compound	case	functional	remark	total in-plane IR intensity per cell (both components added) [km/mol]
OH-terminated α-cristobalite SiO₂(101) with 4.9 single Si-OH groups per nm²	band of the O-H stretch of hydrogen-bonded OH bonded to Si (one mode per cell) at the reacting site after the step O-SiMe3* + HfCl4 → O-HfCl3* + SiMe3Cl (earlier: SiMe3(NMe2) binds at O-H and loses NMe2 as HNMe2), cell area 1.6 nm²	DFT-PBEsol	not checked against measurements; the product may have lower forms; rough, from few k-points	790